DFT results

formula  symmetry  system  method  density of states within about 0.4 eV of the Fermi level [states/eV per atom]
As₂AlB₃N₆  P3m1, no. 156  at 8 GPa  GFN1-xTB (tight binding)  0.228